* SrRhAs (space group P63/mmc), (11-20) surface, 8.3 Å film: DFT (PBEsol) vacuum work function 3.53 eV
* Zr₂BTe (11-20) surface (space group P6₃/mmc), t_film = 9.0 Å: DFT (LDA) vacuum work function 3.90 eV
* Au4Al (space group Cmmm), (010) surface, 9.7 Å film: MS-B86bl (remark: doubtful) vacuum work function 4.91 eV
* Rh3Cu (space group R-3m), (11-20) surface, 5.3 Å film: r2SCAN+SOC vacuum work function 4.67 eV